Calculated properties

Pt-Ag-Bi compound PtAgBi₂ [P3̄m1, No. 164] / DFT-r2SCAN / density of states N(E) averaged over approximately E_F ± 0.2 eV: 0.341 states/eV per atom / average electron speed at the Fermi level: 7.874 10⁵ m/s
Rh-Cu compound Rh₃Cu₅ [Cmmm, No. 65] / DFT-PBEsol / mass per unit volume: 10.54 g/cc / nearest-neighbor distance averaged over all atoms: 2.566 Å / a-axis lattice constant: 7.263 Å / unit cell dimension b: 7.392 Å / c-axis lattice parameter: 3.678 Å / Cu–neighbour distance averaged over the 12 closest atoms: 2.592 Å
MnPtCuAl [F-43m], (110) surface, 4.2 Å film / vdW-DF-cx / work function φ: 4.34 eV
In5AlAs3PSb2 [Pm] / DFT-PBEsol / enthalpy of mixing ΔH_mix from the Pm end members In₅AlP₄Sb₂ and In₅AlAs₄Sb₂: 1.024 meV atom⁻¹
HgZn3S3Se [P3m1], Ag substituting for Hg (next to 4 S), 12.5% Ag / DFT-PBEsol (remark: doubtful: the moment doesn't fit the electron count, so bands are partly filled on this k-mesh) / total magnetization of the cell: 0.555 μ_B / largest single-site spin moment (m_max): 0.077 μ_B
Mg-Zn-Sn compound Mg₃Zn₂Sn [P4/mmm, No. 123] / DFT-PBEsol (remark: without LO-TO splitting) / maximum zone-center phonon frequency (no LO-TO splitting): 237 1/cm
ZrClBr₂ [Cmcm, No. 63] / r2SCAN+D3(BJ) / mass per unit volume: 4.044 g/cc / nearest-neighbor distance averaged over all atoms: 2.620 Å / a-axis lattice constant: 11.81 Å / unit cell dimension b: 6.493 Å / c-axis lattice parameter: 6.138 Å / Cl–neighbour distance averaged over the 2 closest atoms: 2.545 Å
Mn-Fe-Co-Al compound Mn₂FeCoAl₂ [P4mm, No. 99] / N12 / net magnetization: 0.60 μB/atom